DFT results

bare (100)-oriented TiN surface, ordered monolayer of the phosphonic acid C6H6F9O3P (R-PO(OH)2 → RPO3H* + ½ H2, R = 1H,1H,2H,2H-perfluorohexyl) | optB88-vdW on rev-vdW-DF2 geometries (remark: not checked against measurements; a small difference, which magnifies errors) | incremental reaction energy per added molecule (2.80 → 3.20 nm⁻², negative if exothermic): -5.8 eV | incremental reaction energy per added molecule (3.20 → 3.74 nm⁻², negative if exothermic): -4.6 eV
bare WC(0001), ending in W, ordered monolayer of the phosphonic acid C6H7O3P (R-PO(OH)2 → RPO3H* + ½ H2, R = phenyl) | optB88-vdW on rev-vdW-DF2 geometries (remark: not checked against measurements; a small difference, which magnifies errors) | incremental reaction energy per added molecule (3.42 → 3.90 nm⁻², negative if exothermic): -4.9 eV | incremental reaction energy per added molecule (3.90 → 4.55 nm⁻², negative if exothermic): -5.2 eV
bare MgO(100), ordered monolayer of the sulfonic acid C10H5F17O3S (R-SO3H → RSO3* + H*, R = 1H,1H,2H,2H-perfluorodecyl, H* on a surface anion) | optB88-vdW on rev-vdW-DF2 geometries (remark: not checked against measurements; a small difference, which magnifies errors) | incremental reaction energy per added molecule (2.84 → 3.25 nm⁻², negative if exothermic): -3.6 eV | incremental reaction energy per added molecule (3.25 → 3.79 nm⁻², negative if exothermic): -4.5 eV
hydroxylated rutile SnO2(110), with 4.7 terminal OH and 4.7 bridging OH per nm², ordered monolayer of the silanetriol C12H28O3Si (O-H* + R-Si(OH)3 → O-Si(OH)2R* + H2O, R = dodecyl) | r²SCAN+rVV10 on rev-vdW-DF2 geometries (remark: not checked against measurements; sensitive to the slab's thickness; the silanes aren't cross-linked; a small difference, which magnifies errors; at one density or more, includes a rearrangement of the surface) | incremental reaction energy per added molecule (3.11 → 4.66 nm⁻², negative if exothermic): -0.8 eV
bare Cu(110), ordered monolayer of the phosphonic acid C8H19O3P (R-PO(OH)2 → RPO3H* + ½ H2, R = octyl) | r²SCAN+rVV10 on rev-vdW-DF2 geometries (remark: not checked against measurements; a thicker slab binds a little more weakly; a small difference, which magnifies errors) | incremental reaction energy per added molecule (3.19 → 3.72 nm⁻², negative if exothermic): -4.1 eV | incremental reaction energy per added molecule (3.72 → 4.46 nm⁻², negative if exothermic): -3.2 eV
clean Au(111), ordered monolayer of the alkyne C12H5F17 (R-C≡CH → RCC* + ½ H2, R = 1H,1H,2H,2H-perfluorodecyl) | r²SCAN+rVV10 on rev-vdW-DF2 geometries (remark: not checked against measurements; without the herringbone reconstruction; a small difference, which magnifies errors) | incremental reaction energy per added molecule (2.29 → 2.75 nm⁻², negative if exothermic): -0.7 eV | incremental reaction energy per added molecule (2.75 → 3.43 nm⁻², negative if exothermic): -1.1 eV
bare RuAl(110), ordered monolayer of the thiol C6H6S (R-SH → RS* + ½ H2, R = phenyl) | r²SCAN+rVV10 on rev-vdW-DF2 geometries (remark: not checked against measurements; r2SCAN+rVV10's magnetism here may be an artefact; a small difference, which magnifies errors; at one density or more, a ring has leant over, and binds through its carbons) | incremental reaction energy per added molecule (3.19 → 3.99 nm⁻², negative if exothermic): -1.8 eV
bare Ag(111), ordered monolayer of the amine C4H11N (R-NH2 → RNH2*, R = butyl) | rev-vdW-DF2 (remark: not checked against measurements; a small difference, which magnifies errors; at one density or more, not every molecule is bonded to the surface) | incremental reaction energy per added molecule (3.97 → 4.63 nm⁻², negative if exothermic): 0.0 eV | incremental reaction energy per added molecule (4.63 → 5.56 nm⁻², negative if exothermic): -1.4 eV